Calculations on Mg2ZnPb2 [P2/c] with PBEsol yield a mean bond length between the Pb site and its 9 nearest neighbours of 3.238 Å.